Computed values

PBEsol ΔSCF on r2SCAN+rVV10 geometries predicts that a surface Zn atom (bonded to 3 O and 2 F; 1.4 Å below the adsorbate-free surface's top heavy atom) beside intact adsorbed aniline on fluorinated ZnO(10-10) (wurtzite) with F at 11.9 per nm² (adsorbate coverage of 0.75 per nm²) (remark: its lab check passed, but had no case like this; the surface is metastable, as it has a lower form; its calibration, in a metal, may not carry over; a bond of the surface opens) has a Zn 2p3/2 binding energy (referenced to the vacuum level of the adsorbate-free surface, calibrated to one measured line) of 1027.80 eV.